We ran r2SCAN+rVV10 on SbOF (P21) and found that its theoretical density is 5.31 g cm⁻³ and its cohesive energy per atom is 4.07 eV/atom.

When LiKSiS<sub>3</sub> (P2<sub>1</sub>/c) is calculated with r²SCAN, the theoretical density is 1.89 g cm⁻³, the decomposition energy (negative if stable) is 60 meV/atom and the cohesive energy per atom is 3.87 eV/atom.

When KYNi3As3O (P4/mmm) is calculated with r²SCAN, the theoretical density is 5.59 g cm⁻³, the decomposition energy (negative if stable) is 19 meV/atom, the cohesive energy per atom is 4.52 eV/atom and the N(E<sub>F</sub>) is 0.47 per eV per atom.

When Sc2ZrN3 (P-3m1) is calculated with r²SCAN, the theoretical density is 5.33 g cm⁻³, the cohesive energy per atom is 6.82 eV/atom and the N(E<sub>F</sub>) is 0.164 per eV per atom.

When Al<sub>5</sub>Mo (C2/m) is calculated with r²SCAN, the theoretical density is 4.16 g cm⁻³, the decomposition energy (negative if stable) is 132 meV/atom, the cohesive energy per atom is 4.07 eV/atom and the N(E<sub>F</sub>) is 0.43 per eV per atom. Experiment gives Al5Mo (phase not stated) a density of 3.981 g/cm³ (X-ray).

When Hg<sub>3</sub>Se<sub>2</sub>Cl<sub>2</sub> (I2<sub>1</sub>3) is calculated with r2SCAN+rVV10, the theoretical density is 7.42 g cm⁻³, the decomposition energy (negative if stable) is -61 meV/atom and the cohesive energy per atom is 2.05 eV/atom. In experiments on Hg3Se2Cl2 (I213), the density is 7.65 g/cm³ (cubic, X-ray density).

When PbBr<sub>2</sub> (Pnnm) is calculated with optB86b-vdW, the theoretical density is 5.58 g cm⁻³ and the decomposition energy (negative if stable) is 45 meV/atom. When PbBr2 (Pnma) is measured, the density is 6.66 g/cm³ (298 K).

When KH2PO3S (Cm) is calculated with r²SCAN, the theoretical density is 2.20 g cm⁻³.